First-principles data

Crystal, Space group, Theory, Result
rhombohedral Au3 Bi2 Na1 Rb2, R3m, r2SCAN+rVV10, calculated band gap 0.8 eV
rhombohedral Al1 Li1 S2, R-3m, r2SCAN+rVV10, formation energy -1.4 eV/atom